First-principles data

| Compound | Case | Method | Remark | Result |
|---|---|---|---|---|
| bare Mo(110) | surface Mo atom (bonded to 10 Mo, and to C and O of the adsorbate; 0.1 Å above the adsorbate-free surface's top heavy atom; one of 2 alike) beside intact adsorbed CO, coverage 0.89 per nm² | RPBE ΔSCF on r2SCAN+rVV10 geometries | - | Mo 3d5/2 binding energy (referenced to the Fermi level, calibrated to one measured line) 227.80 eV; Mo 3d5/2 BE shift from the substrate signal -0.10 eV |
| amorphous Al2O3 between Mo(110) electrodes with 6.2 more O per nm² | Mo atom (bonded to 11 Mo at 2.52 to 3.18 Å; bonded to the added Mo; in the electrode's outer plane) at Mo on Al's site (1.9 Å into the amorphous Al2O3 from the electrode's outer plane) in a stack | r2SCAN ΔSCF | atoms' shifts narrowly missed their lab check; one small model of the interface; the stack has a lower, rebuilt form; includes a wider rearrangement of the stack | Mo 3d5/2 binding energy relative to the Fermi level, calibrated to one measured line 227.75 eV; Mo 3d core-level shift relative to the mean binding energy inside the defect-free electrode -0.32 eV |
| clean Co(0001) surface | Mo atom (in Cl4Mo; bonded to 4 Cl, and to 5 Co of the surface) of reacted MoCl5 (split into Cl4Mo (on Co) and Cl (on Co)), θ = 1.19 nm⁻² | r2SCAN ΔSCF on r2SCAN+rVV10 geometries | its lab check passed, but had no case like this; its calibration, in a metal, may not carry over; other products may be lower; about the mean of a spin-split line; less sure for a transition metal in a compound | Mo 3d5/2 binding energy (referenced to the Fermi level, calibrated to one measured line) 227.91 eV |
| clean (110)-oriented RuAl surface | Mo atom (bonded to 6 F, and to Ru of the surface) of intact adsorbed MoF6, θ = 1.00 nm⁻² | RPBE ΔSCF on r2SCAN+rVV10 geometries | its lab check passed, but had no case like this; partly dissociated, with a bond stretched by over 18%; its calibration, in a metal, may not carry over; at best metastable, as a reacted form is lower; less sure for a transition metal in a compound | Mo 3d5/2 binding energy (referenced to the Fermi level, calibrated to one measured line) 230.07 eV |
| bare Si0.5Ge0.5(100) in the p(2×2) buckled-dimer reconstruction | Mo atom (in ClMoO2; bonded to 2 O and Cl, and to Ge of the surface) of reacted MoO2Cl2 (split into ClMoO2 (on Ge and Si) and Cl (on Si)), θ = 0.82 nm⁻² | r2SCAN ΔSCF on r2SCAN+rVV10 geometries | its lab check passed, but had no case like this; one random arrangement of the alloy; its calibration, in a metal, may not carry over; other products may be lower; less sure, as electrons probably drifted into a level that the hole pulls down; less sure for a transition metal in a compound | Mo 3d5/2 core ionization energy (relative to the vacuum level of the surface with no adsorbate, calibrated using one experimental peak) 235.13 eV |
| clean monoclinic HfO2(001) surface | Mo atom (bonded to 2 O and 2 Cl, and to 2 O of the surface) of intact adsorbed MoO2Cl2, θ = 0.95 nm⁻² | r2SCAN ΔSCF on r2SCAN+rVV10 geometries | its lab check passed, but had no case like this; the surface is metastable, as it has a lower form; partly dissociated, with a bond stretched by over 18%; its calibration, in a metal, may not carry over; at best metastable, as a reacted form is lower; a bond of the surface opens; less sure, as electrons probably drifted into a level that the hole pulls down; functionals disagree widely; less sure for a transition metal in a compound | Mo 3d5/2 core ionization energy (relative to the vacuum level of the surface with no adsorbate, calibrated using one experimental peak) 238.09 eV |
| a-InGaZnO4 functionalized with OH at 6.9 groups/nm² | Mo atom (in MoO2; bonded to 2 O, and to 2 O of the surface) of the adsorbed product of the step O-H* + O-MoO2Cl* → (O)2MoO2* + HCl (earlier: MoO2Cl2 binds at O-H and loses Cl as HCl), θ = 0.86 nm⁻² | r2SCAN ΔSCF on r2SCAN+rVV10 geometries | its lab check passed, but had no case like this; one small patch, and a learned potential made the glass; the surface is metastable, as it has a lower form; its calibration, in a metal, may not carry over; the product may have lower forms; less sure, as electrons probably drifted into a level that the hole pulls down; functionals disagree widely; less sure for a transition metal in a compound | Mo 3d5/2 core ionization energy (relative to the vacuum level of the surface with no adsorbate, calibrated using one experimental peak) 236.95 eV |
| bare Ru(0001) | Mo atom (bonded to 5 Cl, and to 3 Ru of the surface) of intact adsorbed MoCl5, coverage 0.99 per nm² | PBEsol ΔSCF on r2SCAN+rVV10 geometries | its lab check passed, but had no case like this; its calibration, in a metal, may not carry over; about the mean of a spin-split line; less sure for a transition metal in a compound | Mo 3d5/2 binding energy (referenced to the Fermi level, calibrated to one measured line) 228.33 eV |
| SiO2(101) (α-cristobalite, single SiOH: 4.9 nm⁻²) | Mo atom (in C8H20MoN3; bonded to 3 N, and to O of the surface) of the adsorbed product of the step O-Mo(NtBu)2(NMe2)* + NH3 → O-Mo(NtBu)2(NH2)* + HNMe2 (earlier: Mo(NtBu)2(NMe2)2 binds at O-H and loses NMe2 as HNMe2), θ = 0.61 nm⁻² | PBEsol ΔSCF on r2SCAN+rVV10 geometries | its lab check passed, but had no case like this; its calibration, in a metal, may not carry over; the product may have lower forms; less sure for a transition metal in a compound | Mo 3d5/2 core ionization energy (relative to the vacuum level of the surface with no adsorbate, calibrated using one experimental peak) 236.14 eV |